DFT results

Crystal	Space group	Case	Method	Remark	E_surf [J/m²]	experiment
Ag	Fm-3m	(001) surface, 14.2 Å film	DFT (PBE)	doubtful: it includes the strain energy of another functional's geometry	0.74	Ag (Fm-3m): mean surface energy = 1.14 J/m² (crystal-vapor)
TiW4	Fmmm	(010) surface, 6.7 Å film	PET-MAD-S 1.6 (machine-learned potential)	-	3.27	-